DFT results

compound  case  theory  remark  outward kinetic energy left to the SiH3 once it has escaped (estimated after a recoil of 3.858 eV) [eV]  outward kinetic energy left to the SiH3 once it has escaped (estimated after a recoil of 4.417 eV) [eV]
H-modified Si(100) (13.5 H atoms/nm² added to the clean p(2×2) buckled-dimer surface)  recoil ejection of SiH3 from the surface, surface-normal impulse toward the vacuum on all of SiH3, linked to the slab by 1 Si–Si bond, its Si located 0.90 Å below the uppermost atom, 1.18 nm² cell at 0 K  r²SCAN molecular dynamics  not checked against measurements  0.12  0.85